DFT results

Crystal & Symmetry & System & Functional & Remark & Result \\
\hline
Zn2GaAl3O8 & Cm & -3% uniaxial strain along [001], other dimensions held & HSE06@PBE & - & computed smallest direct gap 4.176 eV \\
Cd3MgS3Se & R3m & - & DFT-PBEsol & without LO-TO splitting & highest zone-center phonon 327 cm⁻¹ \\